DFT results

* gas-phase reaction Ru(C6H6) + C6H5OH → RuH(OC6H5)(C6H6), second reactant: a molecular model of a phenolic hydroxyl; surface modeled: an oxidised carbon mask, or a resist: ωB97M-V//ωB97X-D3(BJ) (ωB97X-V for some structures) (remark: not checked against measurements; the new group bends back onto the metal, which a surface may not allow) ΔG_r at 1 bar and 100 °C -109.1 kJ mol⁻¹, ΔG_r at 1 bar and 200 °C -89.8 kJ mol⁻¹, ΔG_r at 1 bar and 300 °C -70.6 kJ mol⁻¹, ΔG_r at 1 bar and 400 °C -51.4 kJ mol⁻¹